DFT results

Crystal  System  Functional  Remark  Binding energy of the Mo 3d5/2 photoemission line (zero at the Fermi level, calibrated using one measured line) [eV]  ΔBE(Mo 3d5/2) vs. the substrate peak [eV]
bare Mo(110) surface  surface Mo atom (bonded to H and 10 Mo, and to Si of the adsorbate; level with the adsorbate-free surface's top heavy atom; one of 3 alike) beside intact adsorbed SiH3Cl, coverage 0.89 per nm²  PBEsol ΔSCF on r2SCAN+rVV10 geometries  its lab check passed, but had no case like this; at best metastable, as a reacted form is lower  227.64  -0.26